[r²SCAN+U with the gap of HSE06, with independent particles] SrNi4O8 (space group R-3m), gap: HSE06, wavelength: 341, period: 93, width: 28, height: 140: n_film(341 nm) = 3.25, film k at 341 nm = 1.12